## ZnNiLa2 in No. 38, -1.5% biaxial strain in the (001) plane
r2SCAN results
longest Ni bond length in the first coordination shell: 3.139 Å
relative change in the (001) interplanar spacing: 2.025 %

## MnP-type nickel monosilicide, -3% uniaxial strain along [001]
r2SCAN results
longest Ni bond length in the first coordination shell: 2.651 Å
average Poisson strain: 0.928 %

## MoPt2-type Ni2V
r2SCAN results
longest Ni bond length in the first coordination shell: 2.535 Å